Calculated properties

## orthorhombic Ca$_{2}$Si
Boltzmann equation in r²SCAN results
fractional contribution of intermode tunnelling to κ$_{ph}$ at T = 300 K from the phonon Boltzmann equation in r2SCAN: 11.74 %
ratio of the largest to the smallest principal lattice thermal conductivity at 300 K calculated with r2SCAN: 1.14
lowest directional κ$_{L}$ at 300 K (r2SCAN): 2.23 W/(m·K)
mean relative phonon linewidth at 300 K (r2SCAN): 2.1 %
average lattice thermal conductivity at 300 K from the Boltzmann transport equation with r2SCAN: 2.42 W/(m·K)

## Gd$_{6}$WO$_{12}$ (R-3)
Boltzmann equation in r²SCAN results
fractional contribution of intermode tunnelling to κ$_{ph}$ at T = 300 K from the phonon Boltzmann equation in r2SCAN: 10.94 %
average relative linewidth ⟨Γ/ω⟩ at 300 K from the r2SCAN phonon Boltzmann equation: 2.56 %